Simulation summary

At the SevenNet-l3i5 (machine-learned potential) level, tetragonal BaGeF4 (P4/mmm, #123) shows a volume of 17.0 Å³ per atom.
According to PET-OMat-S+D3(BJ) (machine-learned potential), rhombohedral Hg5S2Se2Te (R3m, #160) has a volume of 29.1 Å³ per atom.
At the HISS level, LaTiAu2Ga (I-4m2) shows an elastic constant C33 of 133.2 GPa, an elastic constant C44 of 48.53 GPa, a Poisson's ratio (Hill average) of 0.354, a longitudinal speed of sound in a polycrystal of 3.812 km/s, a transverse speed of sound in a polycrystal of 1.810 km/s and an elastic Debye temperature of 218.7 K.
At the GAM level, rhombohedral GaYH6 (R-3m, #166) shows a formation energy of 0.22 eV per atom.
According to DFT (r2SCAN), rhombohedral Cu2Mg3Se5 (R-3m, #166) has a volume of 19.1 Å³ per atom.
According to MACE-MPA-0+D3(BJ) (machine-learned potential), rhombohedral Zn4Cd3Se7 (R3m, #160) (biaxial ε_∥ = +1%, (0001) plane) has an energy relative to the unstrained cell of 1.494 meV/atom and a mean in-plane stress, positive in tension of 0.931 GPa.
According to hybrid DFT (HSE06), tetragonal Sn2CuCo (I-4m2, #119) (remark: doubtful) has a formation energy of 0.22 eV per atom.
At the PET-OMat-S (machine-learned potential) level, tetragonal CuZnTiHf (P4mm, #99) shows a volume of 16.4 Å³ per atom.